Ge3Si4C3 [Cm] by r2SCAN => volume 14.3 Å³ per atom
CoRh₄Ta₅ [P4/mmm] by PBEsol => volume 15.0 Å³ per atom